{"compound": "monoclinic CaNi4Al8", "space_group": "C2/m", "system": "neutral H at an interstitial site (H_i), 26-atom cell", "method": "DFT-LDA", "near-Fermi-level density of states (DOS, window half-width ≈ 0.4 eV) [states/eV per atom]": 0.321}
{"compound": "cotunnite HfO2", "space_group": "Pnma", "system": "Ru substituting for Hf, 1 in 8", "method": "r2SCAN meta-GGA", "total spin magnetic moment of the cell [μB]": 2}
{"compound": "W2MoS4Te2", "system": "neutral Te-on-S antisite (Te_S) (site 4 of 4) in a sheet, 27-atom cell, from the pure elements", "method": "GGA-PBEsol", "energy of formation [eV]": 1.06}
{"compound": "anti-ReO3-type sodium nitride", "system": "neutral N vacancy defect (Vac_N), 32-atom cell, N-rich", "method": "HSE06 hybrid DFT", "remark": "doubtful: it includes the strain energy of another functional's geometry", "energy of formation [eV]": -0.66}
{"compound": "orthorhombic Ni2B (dinickel boride)", "space_group": "Pnma", "system": "neutral O at an interstitial site (O_i), 24-atom cell", "method": "MS1", "near-Fermi-level density of states (DOS, window half-width ≈ 0.4 eV) [states/eV per atom]": 0.474}
{"compound": "trigonal Ga3BN2P2", "space_group": "P3m1", "system": "neutral N vacancy defect (Vac_N) (next to 4 Ga), 32-atom cell, from the pure elements", "method": "DFT-LDA", "remark": "doubtful: it includes the strain energy of another functional's geometry", "energy of formation [eV]": 2.60}
{"compound": "stannite-type CZGSe", "system": "Au at the Ge position (Au_Ge), 1 in 4", "method": "HSE06 hybrid DFT", "remark": "doubtful: a missing or small moment may come from starting with too little spin, or none", "calculated widest band gap in the vicinity of the Fermi level [eV]": 0.376, "calculated energy gap between occupied and unoccupied states [eV]": 0.000, "experimental value": "undoped Cu2ZnGeSe4 (tetragonal): band gap = 1.63 eV"}
{"compound": "tetragonal Ta3Mo", "space_group": "P4/nmm", "method": "r2SCAN meta-GGA", "a-axis length [angstrom]": 3.241, "c-axis length [angstrom]": 13.19, "calculated density [g cm⁻³]": 15.32, "mean nearest-neighbor separation [angstrom]": 2.793, "closest atom–atom distance [angstrom]": 2.775}
{"compound": "L12-ordered Au3Cu", "system": "Ta at the Cu position (Ta_Cu), 1 in 8", "method": "optPBE-vdW", "remark": "doubtful: it includes the strain energy of another functional's geometry", "substitutional energy [eV]": 0.77}
{"compound": "tetragonal SmScSi", "space_group": "I4/mmm", "system": "(100)-oriented surface, 4.2 Å film", "method": "r2SCAN meta-GGA", "net magnetization [μB/atom]": 2.18}
{"compound": "cubic Ba2LuWO6", "space_group": "Fm-3m", "method": "GGA-PBEsol", "remark": "without LO-TO splitting", "ω_max(Γ) [cm-1]": 798}
{"compound": "rhombohedral NaHF2 (sodium hydrogen fluoride)", "space_group": "R-3m", "system": "Cd at the Na position (Cd_Na), 1 in 8", "method": "GGA-PBEsol", "total spin magnetic moment of the cell [μB]": 1, "maximum local spin moment [μB]": 0.267}
{"compound": "Sr6Pt2Pd", "system": "film with its surfaces parallel to the (10-10) planes, about 13 Å thick (on the ordered crystal's own axes), with Ni for the outermost Pt", "method": "r2SCAN meta-GGA", "vacuum work function [eV]": 2.60}
{"compound": "ScPdGa", "space_group": "P-6m2", "method": "MACE-MPA-0 (machine-learned potential)", "cell volume per atom [Å³/atom]": 17.7}
{"compound": "tetragonal CaMg14Zr", "space_group": "P4/mmm", "system": "neutral Zr-on-Mg antisite (Zr_Mg) (site 4 of 5), 32-atom cell, from the pure elements", "method": "SevenNet-l3i5 (machine-learned potential)", "energy of formation [eV]": 0.29}
{"compound": "tetragonal AgCuAl2Se4", "space_group": "I-42m", "system": "(100)-oriented surface, 14.0 Å film", "method": "r²SCAN+D3(BJ)", "remark": "doubtful: it includes the strain energy of another functional's geometry", "surface formation energy [J m-2]": 1.14}